First-principles data

[HSE06 on r2SCAN geometries] amorphous ternary oxide containing indium and gallium in a mole ratio of 1 to 5, Ga atom (bonded to 5 O; 3.41 Å from the defect) at interstitial H (charge -1; as a hydroxyl; nearest metals In at 2.5 Å, Ga at 2.6 Å, Ga at 2.6 Å, In at 3.0 Å and Ga at 3.2 Å) (remark: such values missed their lab check; a learned potential made the glass; metals trap two of the electrons, and in HSE06 such forms are almost never as stable as charge +1; the sign means little, as η is near 1): quadrupole coupling C_Q of ⁷¹Ga = 16.4 MHz
[LAK on r2SCAN geometries] amorphous ternary oxide containing gallium and zinc in a mole ratio of 5 to 1, Ga atom (bonded to 5 O; 3.57 Å from the defect) at two interstitial H from a split H2 (charge 0; as one H on metal and a hydroxyl; the metals nearest to either H are Ga at 1.6 Å, Ga at 2.4 Å, Ga at 2.5 Å, Zn at 2.8 Å and Ga at 3.0 Å) (remark: such values missed their lab check; a learned potential made the glass; the sign means little, as η is near 1): quadrupole coupling C_Q of ⁷¹Ga = 13.8 MHz
[r2SCAN meta-GGA] a-In–Ga–Zn–O with cation ratio In:Ga:Zn = 1:4:1, Ga atom (bonded to 4 O; 3.60 Å from the defect) at interstitial H (charge -1; as a hydroxyl; nearest metals In at 2.4 Å, Ga at 2.5 Å, Ga at 2.7 Å, In at 2.8 Å and In at 2.8 Å) (remark: such values missed their lab check; a learned potential made the glass; metals trap two of the electrons, and in HSE06 such forms are almost never as stable as charge +1; includes a lasting rearrangement of the glass): quadrupole coupling C_Q of ⁷¹Ga = 16.4 MHz, field-gradient asymmetry η = 0.05
[HSE06 on r2SCAN geometries] a-In–Ga–Zn–O with cation ratio In:Ga:Zn = 2:3:1, Ga atom (bonded to 4 O; 2.84 Å from the defect) at an O vacancy (charge 0; the missing O was bonded to 2 In and 1 Ga; nearest metals Ga at 1.5 Å, In at 1.7 Å, In at 2.5 Å, Ga at 2.8 Å and Zn at 3.1 Å) (remark: such values missed their lab check; a learned potential made the glass): quadrupole coupling C_Q of ⁷¹Ga = -5.2 MHz
[LAK on r2SCAN geometries] am-Ga2O3, Ga atom (neighbours O at 1.83, 1.85, 1.86, 1.93 and 2.31 Å; nearest metal Ga at 2.94 Å; 1.93 Å from the defect) at an O vacancy (charge +2; the missing O was bonded to 3 Ga; nearest metals Ga at 1.9 Å, Ga at 2.2 Å, Ga at 2.9 Å, Ga at 3.0 Å and Ga at 3.2 Å) (remark: such values missed their lab check; a learned potential made the glass; includes a lasting rearrangement of the glass): quadrupole coupling C_Q of ⁷¹Ga = 19.2 MHz, field-gradient asymmetry η = 0.63
[HSE06 on r2SCAN geometries] amorphous ternary oxide containing indium and gallium in a mole ratio of 1 to 2, Ga atom (bonded to 4 O at 1.82 to 1.88 Å) (the higher in coupling of 2 such), defect-free, quenched sample 5 (remark: such values missed their lab check; a learned potential made the glass; the sign means little, as η is near 1): quadrupole coupling C_Q of ⁷¹Ga = -8.3 MHz
[r2SCAN meta-GGA] amorphous ternary oxide containing gallium and zinc in a mole ratio of 2 to 1, Ga atom (bonded to 4 O at 1.82 to 1.90 Å), defect-free, quenched sample 6 (remark: such values missed their lab check; a learned potential made the glass): quadrupole coupling C_Q of ⁷¹Ga = -16.0 MHz, field-gradient asymmetry η = 0.58
[r2SCAN meta-GGA] a-In–Ga–Zn–O with cation ratio In:Ga:Zn = 3:1:2, Ga atom (bonded to 4 O; 2.25 Å from the defect) at interstitial H (charge -1; as a hydroxyl; nearest metals Ga at 2.3 Å, In at 2.6 Å, In at 2.8 Å, In at 2.8 Å and Ga at 3.0 Å) (remark: such values missed their lab check; a learned potential made the glass; it may ionize in a larger cell; metals trap two of the electrons, and in HSE06 such forms are almost never as stable as charge +1): quadrupole coupling C_Q of ⁷¹Ga = -16.5 MHz, field-gradient asymmetry η = 0.37
[HSE06 on r2SCAN geometries] amorphous ternary oxide containing indium and gallium in a mole ratio of 2 to 1, Ga atom (neighbours O at 1.83, 1.86, 2.08 and 2.11 Å; H at 1.54 Å; nearest metal In at 3.20 Å; 1.54 Å from the defect) at an O vacancy holding two H (charge 0; as two H on metals; the missing O was bonded to 1 In and 2 Ga; nearest metals Ga at 1.9 Å, Ga at 2.0 Å, In at 2.5 Å, In at 3.1 Å and In at 3.3 Å) (remark: such values missed their lab check; a learned potential made the glass): quadrupole coupling C_Q of ⁷¹Ga = -36.2 MHz, field-gradient asymmetry η = 0.68
[LAK on r2SCAN geometries] amorphous InGaZnO4 (cooled at 270 K/ps), Ga atom (bonded to 4 O; 3.48 Å from the defect) at an O vacancy with one H 4.0 Å away (charge -1; as H on metal; the missing O was bonded to 2 In and 1 Ga; the metals nearest to the vacant site are Zn at 1.7 Å, In at 2.0 Å, In at 2.5 Å, Zn at 3.0 Å and Ga at 3.5 Å) (remark: such values missed their lab check; a learned potential made the glass; it may ionize in a larger cell; metals trap two of the electrons, and in HSE06 such forms are almost never as stable as charge +1): quadrupole coupling C_Q of ⁷¹Ga = 19.3 MHz
[HSE06 on r2SCAN geometries] amorphous Ga-Zn oxide (Ga:Zn = 1:1), Ga atom (bonded to 4 O; 3.99 Å from the defect) at an O vacancy holding two H (charge 0; as two H on metals; the missing O was bonded to 2 Ga and 1 Zn; nearest metals Ga at 1.8 Å, Ga at 2.1 Å, Zn at 2.1 Å, Ga at 3.5 Å and Zn at 3.7 Å) (remark: such values missed their lab check; a learned potential made the glass): quadrupole coupling C_Q of ⁷¹Ga = 13.8 MHz
[LAK on r2SCAN geometries] amorphous ternary oxide containing gallium and zinc in a mole ratio of 1 to 2, Ga atom (bonded to 4 O; 3.85 Å from the defect) at interstitial H (charge -1; as H on metal; nearest metals Zn at 1.6 Å, Ga at 2.9 Å, Zn at 3.0 Å, Zn at 3.2 Å and Ga at 3.4 Å) (remark: such values missed their lab check; a learned potential made the glass; usually not the lowest form at this charge): quadrupole coupling C_Q of ⁷¹Ga = -18.2 MHz